{"compound": "Ti2NbC2", "space_group": "C2/c", "method": "r²SCAN", "net moment [μB/atom]": 0.00}
{"compound": "MgS", "space_group": "Pnma", "method": "r²SCAN", "net moment [μB/atom]": 0.00}
{"compound": "Ra4SnAs4", "space_group": "P42/nmc", "method": "r²SCAN+rVV10", "net moment [μB/atom]": 0.00}
{"compound": "orthorhombic Lu2CoRuGa2", "space_group": "Pmc21", "method": "r²SCAN", "net moment [μB/atom]": 0.00}
{"compound": "triclinic SrMgB2O5", "space_group": "P1", "method": "r²SCAN", "net moment [μB/atom]": 0.00}
{"compound": "NbTe4", "space_group": "P4/mcc", "method": "r²SCAN+rVV10", "net moment [μB/atom]": 0.00}
{"compound": "Bi4Si3Se12", "space_group": "I-43d", "method": "r²SCAN+rVV10", "net moment [μB/atom]": 0.00}
{"compound": "orthorhombic NbSiO", "space_group": "Cmcm", "method": "r²SCAN", "net moment [μB/atom]": 0.00}